| crystal | case | method | remark | ΔH(298 K) relative to separated reactants [kJ mol⁻¹] |
|---|---|---|---|---|
| reactant complex of the gas-phase abstraction Cu(acac)2 + O → Cu(CH3C(O)CHC(CH2)O)(acac) + OH | quartet; acac: acetylacetonate | r²SCAN-D4//ωB97X-D3(BJ) | not checked against measurements | -16.6 |
| intermediate in the homogeneous gas-phase conversion of PtF6 and CH3CH2OH into Pt(CH3CH2O)F5 and HF via protolysis | triplet, whose only reacting bonds are the old Pt-F and the new H-F | PW6B95-D3(BJ)//ωB97X-D3(BJ) | not checked against measurements; strong spin-orbit coupling is left out | -56.9 |
| reactant complex of the gas-phase oxidative addition Rh(hfac)(CO) + H2O → RhH(hfac)(OH)(CO) | singlet; hfac: hexafluoroacetylacetonate | PBE0-D3(BJ)//ωB97X-D3(BJ) | not checked against measurements | -109.7 |
| post-reactive complex in the gas-phase reaction of TaF5 with HBr to give TaBrF4 and HF | singlet | PW6B95-D3(BJ)//ωB97X-D3(BJ) | not checked against measurements | 0.1 |
| initial complex of Sc(C2H5)2Cl with Zn(C2H5)2 on the gas-phase ligand-exchange pathway to Sc(C2H5)3 + Zn(C2H5)Cl | singlet | r²SCAN-D4//ωB97X-D3(BJ) | not checked against measurements | -107.2 |
| initial complex of MoH2Cl2 with AlH3 on the gas-phase ligand-exchange pathway to MoH3Cl + AlH2Cl | triplet | r²SCAN-D4//ωB97X-D3(BJ) | not checked against measurements | -145.2 |